First-principles data

Mo3InO9 (space group P6mm), +3.6% uniaxial strain along [0001] by DFT (r2SCAN) -> net moment 0.08 μB/atom